DFT results

monoclinic hafnium oxide, vacancy–W complex (V_Hf–W_Hf), charge -3, spin 1/2, about C1 symmetry, nucleus: Hf with 7 O at 2.06 to 2.25 Å, 3.48 Å from the atom with the most spin | r2SCAN on HSE06 geometries (remark: hardly checked against measurements for such a metal; the isotropic part lacks core polarization) | isotropic hyperfine coupling constant of ¹⁷⁷Hf: 9.56 MHz | ¹⁷⁷Hf anisotropic hyperfine parameter b (A∥ = a + 2b): -0.20 MHz